According to PET-MAD-S 1.6+D3(BJ) (machine-learned potential), the (11-20) surface of SrTiF6 (R-3m) (3.6 Å film) has a specific surface energy of 0.38 J m⁻². According to r2SCAN+SOC, the (10-10) surface of In3Sb2 (P-3m1) (17.0 Å film) has a specific surface energy of 0.35 J m⁻².